DFT results

FeGa3O6 (space group R3m)
functional: r2SCAN+rVV10
shear modulus: 41 GPa
Young's modulus: 111 GPa